Simulation summary

| crystal | space group | system | theory | remark | result |
|---|---|---|---|---|---|
| Zr-Rh-Zn compound ZrRh3Zn2 | P-3m1 | point defect Nb_Zr, on 1 of 6 sublattice sites | PBEsol | - | energy of substitution 0.80 eV |
| Ir-Co compound Ir3Co | R-3m | (11-20) surface, film thickness 8.0 Å | PBEsol | - | total magnetic moment per atom 0.43 μ_B/atom |
| Ta4CoSi | P4/mcc | (101) surface, 5.8 Å film | r²SCAN | - | specific surface energy 2.92 J/m2 |
| ScPdSi | P-6m2 | (11-20) surface, 10.6 Å film | r²SCAN | doubtful: the cells may differ in a second way, such as a distortion that only some of them made, so their differences needn't come from the stated change | specific surface energy 1.67 J/m2 |
| hafnium vanadium indium carbide (HfV3In2C2) | P3m1 | - | PBEsol | - | B_0 150 GPa |
| ordered Hf0.2Ti0.8N | I4/mmm | (110) surface, film thickness 6.4 Å | HSE06 | doubtful: it includes the strain energy of another functional's geometry | specific surface energy 1.34 J/m2 |
| LiInSi2O6 | C2/c | - | HSE06 | - | calculated largest E_g near the Fermi energy 5.646 eV; calculated ε(lowest unoccupied) − ε(highest occupied) 5.646 eV |
| hafnium zirconium molybdenum nitride (HfZr2MoN4) | P3m1 | - | HSE06 | - | D(E) averaged from about 0.4 eV below to about 0.4 eV above E_F 0.399 states/eV per atom |
| BaCuGa2 | Cmcm | (001) surface, 10.6 Å film | EV93 | - | E_vac − E_F 2.52 eV |
| tau-manganese aluminum | P4/mmm | point defect Mg_Mn, on 1 of 16 sublattice sites | PBEsol+DMFT | - | largest persistent d-electron local moment in the paramagnet 2.767 μB; maximum instantaneous local moment of a d shell 3.104 μB |
| alpha-ZrSi | Pnma | (110) surface, 6.6 Å film | LDA | - | E_vac − E_F 4.16 eV |
| manganese zirconium tungsten oxide (Mn2ZrWO8) | Cmmm | (100) surface, film thickness 9.7 Å | PBEsol | not the ground state | largest atomic spin magnetic moment 3.923 μB |
| Zr-Ir-Zn compound ZrIr2Zn | Fm-3m | - | r²SCAN-L | - | D(E) averaged from about 0.2 eV below to about 0.2 eV above E_F 0.122 states/eV per atom |
| La6SiGe2Se3 | P-1 | point defect Sn_Ge, on 1 of 6 sublattice sites | optB88-vdW | doubtful: it includes the strain energy of another functional's geometry | energy of substitution 0.58 eV |
| ordered Sc0.6Ga0.4N | Immm | (010) surface, film thickness 6.7 Å | LDA | - | calculated minimum direct band gap 0.790 eV |
| Ba-Mg-Al compound BaMg9Al3 | C2/m | - | r²SCAN | - | a-axis length 5.824 Å; length of lattice vector b 14.39 Å; c-axis length 7.748 Å |
| palladium bismuth telluride (PdBiTe) | P213 | - | rev-vdW-DF2 | - | D(E) averaged from about 0.4 eV below to about 0.4 eV above E_F 0.459 states/eV per atom |
| W-Co compound W2Co | I4/mcm | (101) surface, film thickness 7.4 Å | r²SCAN | - | specific surface energy 3.63 J/m2 |
| Heusler MnFe2Si | - | - | HSE06 | doubtful: the run may have ended in a false, metastable or unconverged electronic or spin state | D(E) averaged from about 0.4 eV below to about 0.4 eV above E_F 0.616 states/eV per atom; spin polarization near the Fermi level -50.44 %; largest atomic spin magnetic moment 2.886 μB |
| AuCu2SiS4 | I-42m | (100) surface, film thickness 13.4 Å | r²SCAN | - | specific surface energy 0.51 J/m2 |
| Ti-Ni compound Ti5Ni7 | P-3m1 | point defect Cu_Ni (12-fold site), on 1 of 21 sublattice sites | r²SCAN | - | a-axis length 4.790 Å; c-axis length 7.728 Å; mean dopant-site bond length (CN = 12) 2.619 Å; volume change per atom 0.443 % |
| Mg2CuGa8 | Cmmm | Cd substituting for Ga (site 1 of 3), 1 in 24 | PET-OMAD-S (machine-learned potential) | - | energy of substitution 0.10 eV |
| Ti3Sn | - | (110) film, about 10 Å thick | HISS | - | E_vac − E_F 4.64 eV |
| hafnium zirconium cobalt silicide (HfZrCoSi2) | I-4m2 | - | PBEsol | - | cell volume per atom 16.2 Å3/atom |